When GeSiO4 [P2_1/c, #14] ((010) biaxial strain, ε = -1.2%) is calculated with DFT-PBE, the hole mass (harmonic mean over directions) is 1.370 m_e, the energy relative to the unstrained cell is 3.743 meV/atom and the mean in-plane stress, positive in tension is -5.554 GPa.

We ran DFT-PBEsol on HfSiO4 [Ima2, #46] (at a pressure of 3 GPa) (remark: doubtful) and found that its hole mass (harmonic mean over directions) is 2.181 m_e.